When Al_As in zinc-blende AlAs (F4̄3m, no. 216) (charge +4, atom: As with 5 Al at 2.47 to 2.64 Å, 2.6 Å from the defect) is calculated with PBEsol ΔSCF on r2SCAN geometries (remark: such values missed their lab check; one k-point can split like atoms by about 0.3 eV), the core-level As 3d binding-energy shift (relative to the perfect crystal) is 1.50 eV.
When Mg_Ga–S_As in ZB GaAs (charge 0, atom: As with 3 Ga at 2.42 to 2.43 Å and 1 Mg at 2.55 Å, 2.5 Å from the defect) is calculated with PBEsol ΔSCF on r2SCAN geometries (remark: such values missed their lab check; one k-point can split like atoms by about 0.3 eV), the core-level As 3d binding-energy shift (relative to the perfect crystal) is -0.39 eV.